First-principles data

HSE06 ΔSCF on r2SCAN geometries run on a-In-Ga-O (cation ratio In:Ga = 2:1), In atom (neighbours O at 2.14, 2.17, 2.17, 2.22 and 2.38 Å; H at 1.89 Å; nearest metal Ga at 3.13 Å; 1.89 Å from the defect) at interstitial H (charge -1; as H on metal; nearest metals In at 1.9 Å, In at 2.3 Å, Ga at 3.0 Å, Ga at 3.1 Å and In at 3.2 Å) (remark: not checked against measurements; a learned potential made the glass; usually not the lowest form at this charge; without the cell's charged background, about 0.2 eV higher per unit of positive charge) finished: core-level In 3d binding-energy shift (relative to its element's mean in the defect-free film) = -0.51 eV
r2SCAN ΔSCF run on non-crystalline In–Ga–Zn oxide with [In]:[Ga]:[Zn] = 2:3:1, In atom (neighbours O at 2.04, 2.13, 2.18, 2.20, 2.33 and 2.63 Å; nearest metal Ga at 3.21 Å), defect-free quenched configuration #4 (remark: not checked against measurements; a learned potential made the glass) finished: core-level In 3d binding-energy shift (relative to its element's mean in the defect-free film) = 0.09 eV
HSE06 ΔSCF on r2SCAN geometries run on a-In-Zn-O (cation ratio In:Zn = 1:1), In atom (with a share of the trapped electrons; neighbours O at 2.08, 2.11, 2.45 and 2.55 Å; nearest metal Zn at 2.55 Å; 1.84 Å from the defect) at an O vacancy (charge 0; the missing O was bonded to 1 In and 2 Zn; nearest metals Zn at 1.7 Å, In at 1.8 Å, Zn at 2.3 Å, Zn at 3.4 Å and Zn at 3.5 Å) (remark: not checked against measurements; a learned potential made the glass; the structure isn't a minimum in HSE06) finished: core-level In 3d binding-energy shift (relative to its element's mean in the defect-free film) = -0.64 eV
r2SCAN ΔSCF run on a-InGaZnO4 (cooling rate 3 K/ps), In atom (with a share of the trapped electrons; neighbours O at 2.22, 2.27, 2.34 and 2.39 Å; H at 2.12 Å; nearest metal In at 2.84 Å; 1.73 Å from the defect) at an O vacancy holding one H (charge -1; as H on metal; the missing O was bonded to 2 In and 2 Zn; nearest metals In at 1.7 Å, Zn at 1.9 Å, In at 2.1 Å, Zn at 2.4 Å and Ga at 3.4 Å) (remark: not checked against measurements; a learned potential made the glass; it may ionize in a larger cell; metals trap two of the electrons, and in HSE06 such forms are almost never as stable as charge +1; without the cell's charged background, about 0.2 eV higher per unit of positive charge) finished: core-level In 3d binding-energy shift (relative to its element's mean in the defect-free film) = 0.12 eV
LAK ΔSCF on r2SCAN geometries run on amorphous In-Ga-Zn oxide (In:Ga:Zn = 2:1:2), In atom (with a share of the trapped electrons; neighbours O at 2.10, 2.14, 2.15 and 2.24 Å; nearest metal Zn at 2.85 Å; 4.5 Å from the defect) at interstitial H (charge -1; as a hydroxyl; nearest metals In at 2.6 Å, Zn at 2.6 Å, Zn at 2.6 Å, In at 2.7 Å and In at 2.8 Å) (remark: not checked against measurements; a learned potential made the glass; it may ionize in a larger cell; metals trap two of the electrons, and in HSE06 such forms are almost never as stable as charge +1; without the cell's charged background, about 0.2 eV higher per unit of positive charge) finished: core-level In 3d binding-energy shift (relative to its element's mean in the defect-free film) = -1.04 eV
HSE06 ΔSCF run on amorphous SiO2 on amorphous InGaZnO4, In atom (bonded to 4 O at 2.08 to 2.14 Å and 1 Cl at 2.57 Å; bonded to the added Cl; 0.6 Å into the amorphous InGaZnO4 from the interface) at an O vacancy with added Cl (charge +1; 1.5 Å into the amorphous InGaZnO4 from the interface) in a stack (remark: atoms' shifts narrowly missed their lab check; one small model of the interface) finished: core-level In 3d binding-energy shift (relative to the same atom without the defect) = 0.85 eV
LAK ΔSCF on r2SCAN geometries run on In2O3 in the amorphous phase, In atom (with a share of the trapped electrons; neighbours O at 2.21, 2.23, 2.26, 2.26 and 2.53 Å; nearest metal In at 3.12 Å; 1.76 Å from the defect) at an O vacancy (charge 0; the missing O was bonded to 4 In; nearest metals In at 1.8 Å, In at 1.9 Å, In at 2.2 Å, In at 2.9 Å and In at 3.5 Å) (remark: not checked against measurements; a learned potential made the glass; it may ionize in a larger cell) finished: core-level In 3d binding-energy shift (relative to its element's mean in the defect-free film) = -0.12 eV
LAK ΔSCF on r2SCAN geometries run on non-crystalline In–Ga–Zn oxide with [In]:[Ga]:[Zn] = 5:1:3, In atom (with a share of the trapped electrons; neighbours O at 2.08, 2.10, 2.13 and 2.30 Å; nearest metal In at 2.94 Å; 3.59 Å from the defect) at interstitial H (charge -1; as a hydroxyl; nearest metals Zn at 2.3 Å, Zn at 2.4 Å, In at 2.5 Å, Zn at 2.7 Å and Ga at 2.8 Å) (remark: not checked against measurements; a learned potential made the glass; the structure isn't a minimum in HSE06; it may ionize in a larger cell; metals trap two of the electrons, and in HSE06 such forms are almost never as stable as charge +1; includes a lasting rearrangement of the glass; without the cell's charged background, about 0.2 eV higher per unit of positive charge) finished: core-level In 3d binding-energy shift (relative to its element's mean in the defect-free film) = -0.92 eV
LAK ΔSCF on r2SCAN geometries run on amorphous In-Ga oxide (In:Ga = 1:5), In atom (neighbours O at 2.11, 2.14, 2.16, 2.24, 2.34 and 2.36 Å; nearest metal Ga at 3.14 Å; 3.28 Å from the defect) at interstitial H (charge +1; as a hydroxyl; nearest metals Ga at 2.3 Å, Ga at 2.5 Å, In at 2.8 Å, Ga at 2.8 Å and In at 3.3 Å) (remark: not checked against measurements; a learned potential made the glass; includes a lasting rearrangement of the glass; without the cell's charged background, about 0.2 eV higher per unit of positive charge) finished: core-level In 3d binding-energy shift (relative to its element's mean in the defect-free film) = 0.22 eV
r2SCAN ΔSCF run on amorphous In-Ga oxide (In:Ga = 1:1), In atom (with a share of the trapped electrons; neighbours O at 2.04, 2.17, 2.22 and 2.44 Å; nearest metal Ga at 2.79 Å; 1.78 Å from the defect) at an O vacancy with one H 4.3 Å away (charge -1; as H on metal; the missing O was bonded to 1 In and 2 Ga; the metals nearest to the vacant site are Ga at 1.6 Å, Ga at 1.7 Å, In at 1.8 Å, Ga at 2.7 Å and Ga at 4.2 Å) (remark: not checked against measurements; a learned potential made the glass; metals trap two of the electrons, and in HSE06 such forms are almost never as stable as charge +1; without the cell's charged background, about 0.2 eV higher per unit of positive charge) finished: core-level In 3d binding-energy shift (relative to its element's mean in the defect-free film) = -0.52 eV
LAK ΔSCF on r2SCAN geometries run on a-In-Zn-O (cation ratio In:Zn = 2:1), In atom (with a share of the trapped electrons; neighbours O at 2.02, 2.06, 2.13 and 2.14 Å; nearest metal In at 3.05 Å; 3.73 Å from the defect) at an O vacancy (charge 0; the missing O was bonded to 3 In and 1 Zn; nearest metals In at 1.6 Å, Zn at 1.8 Å, In at 2.0 Å, In at 2.9 Å and In at 3.7 Å) (remark: not checked against measurements; a learned potential made the glass; includes a lasting rearrangement of the glass) finished: core-level In 3d binding-energy shift (relative to its element's mean in the defect-free film) = 0.21 eV
LAK ΔSCF on r2SCAN geometries run on a-In-Zn-O (cation ratio In:Zn = 5:1), In atom (neighbours O at 2.07, 2.08, 2.12, 2.19 and 2.28 Å; nearest metal In at 3.18 Å; 2.79 Å from the defect) at interstitial H (charge +1; as a hydroxyl; nearest metals In at 2.4 Å, In at 2.6 Å, Zn at 2.8 Å, In at 2.8 Å and In at 2.8 Å) (remark: not checked against measurements; a learned potential made the glass; without the cell's charged background, about 0.2 eV higher per unit of positive charge) finished: core-level In 3d binding-energy shift (relative to its element's mean in the defect-free film) = 0.35 eV
PBEsol ΔSCF on r2SCAN geometries run on alpha-gallium(III) nitride, F_N–In_Ga pair, charge +2, atom: In with 3 N at 2.06 to 2.07 Å and 1 F at 2.27 Å, part of the defect (remark: such values missed their lab check, which had only other elements) finished: core-level In 3d binding-energy shift (relative to In on Ga's site at charge 0) = 1.46 eV
HSE06 ΔSCF on r2SCAN geometries run on non-crystalline In–Ga–Zn oxide with [In]:[Ga]:[Zn] = 2:1:3, In atom (with a share of the trapped electrons; neighbours O at 2.15, 2.24, 2.32 and 2.34 Å; nearest metal In at 3.35 Å; 1.91 Å from the defect) at an O vacancy (charge 0; the missing O was bonded to 3 In and 1 Zn; nearest metals In at 1.9 Å, Zn at 2.3 Å, In at 2.4 Å, In at 2.5 Å and Zn at 2.8 Å) (remark: not checked against measurements; a learned potential made the glass; it may ionize in a larger cell) finished: core-level In 3d binding-energy shift (relative to its element's mean in the defect-free film) = -0.91 eV
r2SCAN ΔSCF run on amorphous In-Ga-Zn oxide (In:Ga:Zn = 1:1:2), metal with a share of the trapped electrons at an O vacancy (charge 0) (remark: not checked against measurements; a learned potential made the glass; some sites may ionize in a larger cell; some sites aren't minima in HSE06; some sites include a lasting rearrangement of the glass) finished: core-level In 3d binding-energy shift (relative to its element's mean in the defect-free film, mean over 17 sites where that is In) = -0.27 eV, core-level In 3d binding-energy shift (relative to its element's mean in the defect-free film, lowest of 17 sites where that is In) = -0.76 eV, core-level In 3d binding-energy shift (relative to its element's mean in the defect-free film, highest of 17 sites where that is In) = -0.05 eV, scatter (1σ) of the core-level In 3d binding-energy shift (over 17 sites where that is In) = 0.20 eV, core-level In 3d binding-energy shift (relative to its element's mean in the defect-free film, mean over the 12 sites where it's bonded to 4 O) = -0.29 eV, core-level In 3d binding-energy shift (relative to its element's mean in the defect-free film, mean over the 3 sites where it's bonded to 5 O) = -0.17 eV
HSE06 ΔSCF run on a-Al2O3 on a-InGaZn4O7, added In atom (bonded to 4 O at 2.01 to 2.09 Å; 0.9 Å into the amorphous Al2O3 from the interface) at In on Al's site (charge 0; 0.9 Å into the amorphous Al2O3 from the interface) in a stack (remark: atoms' shifts narrowly missed their lab check; one small model of the interface; includes this model's interface dipole) finished: core-level In 3d binding-energy shift (relative to the mean line inside the amorphous InGaZn4O7 without the defect) = 0.13 eV
LAK ΔSCF on r2SCAN geometries run on non-crystalline In–Ga–Zn oxide with [In]:[Ga]:[Zn] = 5:1:6, metal atom (of those within 4 Å) whose 1s level changes most at interstitial H (charge +1) (remark: not checked against measurements; a learned potential made the glass; without the cell's charged background, about 0.2 eV higher per unit of positive charge; some sites include a lasting rearrangement of the glass) finished: core-level In 3d binding-energy shift (relative to its element's mean in the defect-free film, mean over 13 sites where that is In) = 0.38 eV, core-level In 3d binding-energy shift (relative to its element's mean in the defect-free film, lowest of 13 sites where that is In) = -0.06 eV, core-level In 3d binding-energy shift (relative to its element's mean in the defect-free film, highest of 13 sites where that is In) = 0.97 eV